Computed values

Compound & Symmetry & Case & Theory & Result \\
\hline
Ca$_8$MgCd$_3$As$_4$Te$_6$ & #156 & neutral tellurium vacancy defect ($\mathrm{Vac_{Te}}$) & r²SCAN+rVV10 & change of the net moment by a vacancy 0.00 μB \\
BiNb$_{18}$Sb$_{10}$Te$_{31}$ & #156 & - & r²SCAN+rVV10 & energy of formation -0.48 eV/atom \\